DFT results

We ran SOGGA on Ti6VMoC4 (R3m, #160) and found that its DOS within ~0.4 eV of E_F is 0.740 states/eV per atom. When AgInSe2 (R-3m, #166) ((11-20) plane strained biaxially by +0.75%) is calculated with MACE-MPA-0 (machine-learned potential), the lowest optical phonon frequency at Γ (imaginary shown as negative) is 40.59 cm^-1.